Q: What does r²SCAN give for an Al1 O4 Sb1(110) slab in I41md?
A: The surface energy is 1.49 J/m².

Task: estimate the r2SCAN+rVV10 result for Ga3 La1 Ru1 in Pm-3m.
Answer: largest atomic moment 0.07 μB, magnetisation 0.01 T and size of the spin polarisation at Fermi level 21 %

Q: What does r²SCAN give for O5 Sc2 Sr2 in C2/m?
A: The electronic permittivity by r2SCAN is 3.73.

Q: What does GGA-PBEsol give for Ta5Ge3 in I4/mcm?
A: The shear modulus is 108 GPa and the Young's modulus is 276 GPa.

Task: estimate the r²SCAN result for Ag2 Cr3 S8 Ta1 in R-3m.
Answer: volume 19.3 Å³ per atom

Q: What does r²SCAN give for Ge1 S3 Sc6 in C2/m?
A: The density is 3.52 g/cm³, the energy above competing phases is 97 meV/atom, the cohesive energy is 5.11 eV/atom and the states at Fermi level is 0.63 per eV per atom.

Task: estimate the r2SCAN+rVV10 result for K2NiF4-type Ca2SiO4.
Answer: magnetic moment 0.00 μB per atom

Task: estimate the r2SCAN+rVV10 result for Ca5 Ge2 Pb1 in I4/mcm.
Answer: volume 28.7 Å³ per atom

Q: What does r²SCAN give for LuSc3Mn4Si4 in Pm?
A: The volume is 16.9 Å³ per atom.

Q: What does r²SCAN give for Ni6 W1 Zn1 in P4/mmm?
A: The shear modulus is 111 GPa and the Young's modulus is 286 GPa.

Q: What does HSE06+D3 give for Be1 S2 Zn1 in R3m?
A: The calculated least direct gap is 4.60 eV, the density is 3.49 g/cm³ and the energy above competing phases is 62 meV/atom.

Task: estimate the r²SCAN result for Ag8V7MoF48 in P-1.
Answer: formation energy -2.53 eV per atom

Task: estimate the r2SCAN+U result for Cd1 Cu7 F32 Sr8 in Immm (remark: the magnetic order is undecided).
Answer: largest atomic moment 0.80 μB, magnetisation 0.02 T and lead of parallel spins over the best other order 0.0 meV per magnetic atom

Task: estimate the r2SCAN+rVV10 result for CaEu2Ga in P4/mmm.
Answer: volume 33.6 Å³ per atom

Task: estimate the r2SCAN+rVV10 result for Li1 O3 Rb1 Zn2 in P42/mnm.
Answer: shear modulus 39 GPa and Young's modulus 102 GPa

Q: What does derived from HSE06, and from the study of self-trapping (r2SCAN, with the carrier's self-interaction removed), with any spin-orbit correction give for As1 Bi1 O4 in I41/amd?
A: The calculated band gap, with any spin-orbit shift, less the depth of the self-trapped hole's level is 2.96 eV.